formula, system, functional, remark, result
unsupported 6-cation-layer (001) slab cleaved from ferroelectric o-ZrO2 (Pca21), "P along [001], double-sided H2O adsorption (3 per face) with 1 H⁺ removed at P+ and re-adsorbed at P−, all per 27 Å² cell", HSE06 on r2SCAN+rVV10 geometries, "not checked against measurements; rough, as the bare film leaves this phase", "energy change from the bare film (per cell, taking up H2O, negative if favorable) -6.089 eV"
freestanding (110)-oriented tetragonal HfO2 (P42/nmc) thin film with a thickness of 6 cation layers, "Miller indices refer to a 3.6 × 3.6 × 5.2 Å cell, 1 O per 26 Å² cell on each surface replaced by 2 Cl each", PBEsol on r2SCAN+rVV10 geometries, "not checked against measurements; the film left that phase as it relaxed, and what it became depends on the search; the bare film was held to its symmetry", "energy change from the bare film (per O replaced by 2 Cl, taking up HCl and giving off H2O, negative if favorable) -2.051 eV"
unsupported 8-cation-layer (011) slab cleaved from ferroelectric o-Hf0.5Zr0.5O2 (Pca21), "polar c axis, layer-by-layer Hf/Zr ordering, coverage of 3 H2O on each face with 1 H⁺ relocated from the positive to the negative face, both per 37 Å²", r2SCAN+rVV10, "not checked against measurements; rough, as the bare film leaves this phase", "energy change from the bare film (per cell, taking up H2O, negative if favorable) -8.202 eV"